{"formula": "K2MnTe2", "sg": "No. 72", "xc": "r2SCAN", "maximum local moment m_max [μ_B]": 4.30, "magnetic polarization J [T]": 0.00, "energy by which FM order is favored over the best competing order [meV per magnetic atom]": -123}
{"formula": "SrZn(CO3)2", "sg": "No. 118", "xc": "DD-r²SCANH with spin-orbit coupling", "computed electronic band gap [eV]": 8.0}